Simulation summary

compound & symmetry & system & functional & remark & result \\
\hline
zinc-blende GaSb & - & La dopant on a Ga site (La$_{\mathrm{Ga}}$), Δμ$_{i}$ = 0 for all elements, relative to the elemental phases & rev-vdW-DF2 with HSE06 band edges & an unsure finite-size correction; not converged with the cell's size; not checked against measurements & E$_{form}$ (E$_{F}$ at midgap) -0.12 eV; most stable charge state with the Fermi level at midgap 0.00 e \\
monoclinic As$_{2}$Te$_{3}$ & - & Ge dopant on an As site (Ge$_{\mathrm{As}}$), Wyckoff position 4i, 6-fold coordinated by Te at 2.87 Å on average, Δμ$_{i}$ = 0 for all elements (elemental references) & HSE06 hybrid DFT & not checked against measurements & E$_{form}$ (E$_{F}$ at midgap) -0.01 eV; most stable charge state with the Fermi level at midgap -1 e; E$_{form}$ at the VBM (q = +1) 0.02 eV; E$_{form}$ at the VBM (q = 0) 0.19 eV; E$_{form}$ at the VBM (q = -1) 0.38 eV \\
cubic Y$_{2}$O$_{3}$ & - & interstitial W atom (W$_{\mathrm{i}}$), Δμ$_{i}$ = 0 for all elements, relative to the elemental phases & r2SCAN with HSE06 band edges & a lower state may be missing; an unsure finite-size correction; not checked against measurements & E$_{form}$ (E$_{F}$ at midgap) 4.36 eV; most stable charge state with the Fermi level at midgap 3 e \\
α-Al$_{2}$O$_{3}$ & - & Gd dopant on an Al site (Gd$_{\mathrm{Al}}$), Δμ$_{i}$ = 0 for all elements, relative to the elemental phases & r2SCAN with HSE06 band edges & the guest's 4f shell is frozen; not checked against measurements & E$_{form}$ (E$_{F}$ at midgap) 1.83 eV; most stable charge state with the Fermi level at midgap 0.00 e \\
rutile GeO2 & P42/mnm & As on O's site, with the pure elements as reservoirs & r2SCAN with HSE06 band edges & an unsure finite-size correction; not checked against measurements & E$_{form}$ (E$_{F}$ at midgap) 7.03 eV; most stable charge state with the Fermi level at midgap 3 e \\
4H-SiC & #186 & interstitial Na atom (Na$_{\mathrm{i}}$), Δμ$_{i}$ = 0 for all elements, relative to the elemental phases & HSE06 hybrid DFT & a lower state may be missing; not checked against measurements & E$_{form}$ (E$_{F}$ at midgap) 5.63 eV; most stable charge state with the Fermi level at midgap 1 e; E$_{form}$ at the VBM (q = +1) 4.07 eV \\
monoclinic ZrO$_{2}$ & #14 & Si dopant on an O site (Si$_{\mathrm{O}}$), 4e lattice site, 3 Zr and 1 O in the nearest-neighbour shell, mean separation 2.21 Å, formation energies referenced to the elements in their standard phases & r2SCAN with HSE06 band edges & an unsure finite-size correction; not checked against measurements & E$_{form}$ (E$_{F}$ at midgap) 4.56 eV; most stable charge state with the Fermi level at midgap 6 e \\
hexagonal CdSe & - & Ag dopant on a Cd site (Ag$_{\mathrm{Cd}}$), Δμ$_{i}$ = 0 for all elements, relative to the elemental phases & r2SCAN+rVV10 with HSE06 band edges & not checked against measurements & E$_{form}$ (E$_{F}$ at midgap) 1.95 eV; most stable charge state with the Fermi level at midgap -1 e \\
B3 AlAs & - & P dopant on an Al site (P$_{\mathrm{Al}}$), Δμ$_{i}$ = 0 for all elements, relative to the elemental phases & r2SCAN with HSE06 band edges & not checked against measurements & E$_{form}$ (E$_{F}$ at midgap) 2.97 eV; most stable charge state with the Fermi level at midgap 1 e \\
zinc-blende GeSi & F-43m & O on Ge's site, with the pure elements as reservoirs & rev-vdW-DF2 with HSE06 band edges & not checked against measurements & E$_{form}$ (E$_{F}$ at midgap) -1.07 eV; most stable charge state with the Fermi level at midgap -1 e \\
zinc-blende AlP & - & interstitial Ta atom (Ta$_{\mathrm{i}}$), Δμ$_{i}$ = 0 for all elements, relative to the elemental phases & r2SCAN with HSE06 band edges & a lower state may be missing; not checked against measurements & E$_{form}$ (E$_{F}$ at midgap) 3.20 eV; most stable charge state with the Fermi level at midgap 2 e \\
CuAu-ordered Ga$_{0.5}$Al$_{0.5}$As & #115 & N dopant on an As site (N$_{\mathrm{As}}$), ordered compound, μ$_{i}$ set to the pure elements & HSE06 hybrid DFT & not checked against measurements & E$_{form}$ (E$_{F}$ at midgap) 0.88 eV; most stable charge state with the Fermi level at midgap 0.00 e; E$_{form}$ at the VBM (q = 0) 0.88 eV \\
rhombohedral YOF & R-3m & Si on O's site, with the pure elements as reservoirs & rev-vdW-DF2 with HSE06 band edges & an unsure finite-size correction; not checked against measurements & E$_{form}$ (E$_{F}$ at midgap) 8.78 eV; most stable charge state with the Fermi level at midgap 6 e \\
rhombohedral Sb$_{2}$Te$_{3}$ & #166 & Zn dopant on a Sb site (Zn$_{\mathrm{Sb}}$), Δμ$_{i}$ = 0 for all elements, relative to the elemental phases & HSE06 hybrid DFT & an unsure finite-size correction; not checked against measurements & E$_{form}$ (E$_{F}$ at midgap) -0.70 eV; most stable charge state with the Fermi level at midgap -1 e; E$_{form}$ at the VBM (q = -1) -0.48 eV \\
w-AlN & - & interstitial P atom (P$_{\mathrm{i}}$), Δμ$_{i}$ = 0 for all elements, relative to the elemental phases & HSE06 hybrid DFT & a lower state may be missing; not checked against measurements & E$_{form}$ (E$_{F}$ at midgap) 7.74 eV; most stable charge state with the Fermi level at midgap 0.00 e; E$_{form}$ at the VBM (q = +3) 1.05 eV; E$_{form}$ at the VBM (q = +1) 5.15 eV; E$_{form}$ at the VBM (q = 0) 7.74 eV; E$_{form}$ at the VBM (q = -1) 11.12 eV \\
GeAsSe & Pnna & Cl on Se's site, with the pure elements as reservoirs & rev-vdW-DF2 with HSE06 band edges & not checked against measurements & E$_{form}$ (E$_{F}$ at midgap) -0.17 eV; most stable charge state with the Fermi level at midgap 1 e \\